Simulation summary

## dissociation of adsorbed hfac into CF$_{3}$C(O)CC(CF$_{3}$)O* and H* on Rh(111), hfac: hexafluoroacetylacetonate
optB88-vdW//rev-vdW-DF2 results
remark: the same calculation in rev-vdW-DF2 missed its lab check
activation barrier relative to the adsorbed reactant: 0.94 eV

## reaction SiH* → H* + Si* on Ni/Si-terminated NiSi(010) (axes b < a < c)
r2SCAN+rVV10//rev-vdW-DF2 results
remark: the same calculation in rev-vdW-DF2 missed its lab check
activation barrier relative to the adsorbed reactant: 0.10 eV

## NH$_{2}$* → NH* + H* on Ru(0001) precovered with 5.9 × 10¹⁴ NH cm⁻², 1.02 nm² cell
RPBE//rev-vdW-DF2 results
remark: the layer rearranges into a lower form than its reference; counts from the reactant's rearranged layer
activation barrier relative to the adsorbed reactant: 1.03 eV

## dissociation step C2(a) → 2 C(a) on NiAl(110) with an outermost layer of Al and Ni atoms
r2SCAN+rVV10//rev-vdW-DF2 results
remark: the same calculation in rev-vdW-DF2 missed its lab check; a much lower path may exist
activation barrier relative to the adsorbed reactant: 2.02 eV